{"compound": "BF3 at the clean hexagonal La2O3(0001) surface", "system": "adsorbed as the whole molecule, 0.83 per square nanometre", "method": "r2SCAN+rVV10", "shortest bond from adsorbate F to surface La [Å]": 2.66, "shortest bond from adsorbate B to surface O [Å]": 1.43, "largest change in B-F bond length on adsorption [Å]": 0.109}